Computed values

When PbVO3Cl (No. 62) is calculated with SCAN, the formation energy per atom is -2.07 eV atom⁻¹.